A Cl-for-O substitution (next to 3 Mg and 3 Zn) in MgO2Zn (space group C2/m) (1 in 16) was studied in SevenNet-0 (machine-learned potential), where its substitution energy E_sub equals 4.05 eV.
CsCl-type LiPb was studied in PBE, where its DOS near EF (about ±0.4 eV) equals 0.363 states/eV per atom.
Within PBE, neutral interstitial O in Cu2GaO4Sc (space group P-3m1) (32-atom cell) is found to have a largest host-atom relaxation distance of 0.390 Å.
Fe2GaN (space group P21) was studied in PBEsol, where its heat of formation equals -0.03 eV atom⁻¹.
A sheet of Nb2O5 (space group P21/m) (2 layers) was studied in HSE06@PBE, where its conduction band minimum below the vacuum level equals 5.72 eV. Measurements on Nb2O5 (phase not stated) find an electron affinity of 4.33 eV.
Within PBEsol, a neutral Ni monovacancy (next to 3 Al, 1 Sb and 4 Ti) in AlNi2SbTi2 (space group R3m) (24-atom cell) is found to have a mean outward displacement of first-shell atoms from the defect site of -0.043 Å and a largest host-atom relaxation distance of 0.161 Å.
Mo(110) surface (space group Im-3m) (8.8 Å film) was studied in revPBE (remark: doubtful: it includes the strain energy of another functional's geometry), where its specific surface energy equals 2.71 J/m2. When Mo (bcc, Im-3m) is measured, the mean surface energy is 2.2 J/m².
A neutral W monovacancy in MoS4W (space group P-3m1) (36-atom cell, from the pure elements) was studied in rVV10, where its E_form equals 5.15 eV.
L12 FeNi3 was studied in rSCAN (remark: doubtful: it includes the strain energy of another functional's geometry), where its heat of formation equals -0.12 eV atom⁻¹.
Al2GeO7Si(010) surface (space group Cm) (7.9 Å film) was studied in PBE+D3(BJ) (remark: doubtful: it includes the strain energy of another functional's geometry), where its specific surface energy equals 1.79 J/m2.
O substituting for N (site 2 of 2) in Ta5NbN3 (space group Cm) (1 in 9) was studied in vdW-DF-cx (remark: doubtful: it includes the strain energy of another functional's geometry), where its substitution energy E_sub equals 0.04 eV.
Within AM05, the (001) surface of BiSeCl (space group Pnma) (7.5 Å film) is found to have a conduction band minimum below the vacuum level of 3.99 eV.
Within PBE+D3, Bi2S3Sb2Se2Te (space group Pm) is found to have an average electron effective mass of 0.20 m_0.
Within LDA, Ga4Mo3Ti3 (space group Amm2) (remark: doubtful: it includes the strain energy of another functional's geometry) is found to have a heat of formation of -0.33 eV atom⁻¹.
rock-salt HNi(001) surface (7.3 Å film) was studied in PBEsol (remark: doubtful), where its DOS near EF (about ±0.2 eV) equals 0.513 states/eV per atom.
Within PBEsol, Al3GaN4 (space group Cm) (under +2.4% of biaxial strain in the (001) plane ({10-11} on the underlying hexagonal axes)) is found to have an a of 11.39 Å, a lattice constant b of 3.205 Å and a lattice parameter c of 5.379 Å.
Within PBEsol, a Hg-for-Li substitution in Li3O4P (space group P-43n) (1 in 12) is found to have a cell spin magnetic moment of 0.968 μB and a maximum site-projected spin moment of 0.375 μB.
epsilon-FeSi-type NiSi(001) surface (4.5 Å film) was studied in r2SCAN, where its specific surface energy equals 1.03 J/m2.
Within LDA, In substituting for Si in GeSi2N4 (space group I-42d) (25% In) is found to have a cell spin magnetic moment of 0.989 μB and a maximum site-projected spin moment of 0.085 μB.
Within PBE, a neutral Si monovacancy (next to 3 Hf, 9 Si and 2 Ti) in HfSi4Ti (space group F222) (36-atom cell, from the pure elements) is found to have an E_form of 2.33 eV.
Within PBE, a (100) film of Pd2Au3 (about 8 Å thick ({211} on the underlying cubic axes)) (remark: doubtful) is found to have a DOS near EF (about ±0.2 eV) of 0.553 states/eV per atom.
Within LDA, BaCaO8Pt3 (space group R3m) is found to have a heat of formation of -1.64 eV atom⁻¹.
Within PBE, Ba2Bi2O2Se3(010) surface (space group C2/m) (8.3 Å film) is found to have a calculated VBM–CBM gap of 1.54 eV.
AlAs5Ga4(11-20) surface (space group R3m) (4.1 Å film) was studied in PBE, where its ⟨dNN⟩ equals 2.426 Å, its slab thickness between the outermost nuclei equals 2.540 Å and its shortest interatomic contact equals 2.418 Å.